DFT results

[DFT-r2SCAN] GaInZnO₄ [R3m], substitutional magnesium on the indium site (Mg_In), ordered model, q = -1: Mg–O interatomic distance (3 closest O neighbours) = 2.14 angstrom, Mg–O bond-stretching force constant (3 nearest O neighbours) = 1.0 eV/Å², d(Mg–O) for the 4th–6th nearest O atoms = 2.16 angstrom, radial spring constant between magnesium and the 4th to 6th closest oxygen atoms = 0.8 eV/Å²
[DFT-PBEsol] c-In₂O₃, substitutional magnesium on the indium site (Mg_In), -1 charge state, on the C2 indium site: Mg–O interatomic distance (2 closest O neighbours) = 2.09 angstrom, Mg–O bond-stretching force constant (2 nearest O neighbours) = 2.0 eV/Å², Mg–O distance (3rd to 4th nearest O atoms) = 2.18 angstrom, Mg–O bond-stretching force constant k (3rd–4th closest O atoms) = 0.4 eV/Å², d(Mg–O) for the 5th–6th nearest O atoms = 2.20 angstrom, radial spring constant between magnesium and the 5th to 6th closest oxygen atoms = 0.3 eV/Å²
[DFT-HSE06] MgO [Fm-3m]: Mg–O interatomic distance (6 closest O neighbours) = 2.10 angstrom, Mg–O bond-stretching force constant (6 nearest O neighbours) = 1.3 eV/Å²